Computed values

r²SCAN gives W2Cr3B4 (P2_1/c, no. 14) an electronic density of states at the Fermi level N(EF) of 0.55 per eV per atom. r²SCAN gives La6Rh2O (P2_1/c, no. 14) an electronic density of states at the Fermi level N(EF) of 0.81 per eV per atom. r²SCAN gives K3HgPb4 (Pmmn, no. 59) an electronic density of states at the Fermi level N(EF) of 0.31 per eV per atom. r²SCAN predicts that Sc5Co4Al (P4/mmm, no. 123) has an electronic density of states at the Fermi level N(EF) of 0.43 per eV per atom.